First-principles data

According to MS0, Au₅Ba₂SbAs₂ [#115] (remark: doubtful: it includes the strain energy of another functional's geometry) has a mixing enthalpy with respect to P4̄m2 Ba₂Au₅As₃ and P4̄m2 Ba₂Au₅Sb₃ of 30.37 meV/atom.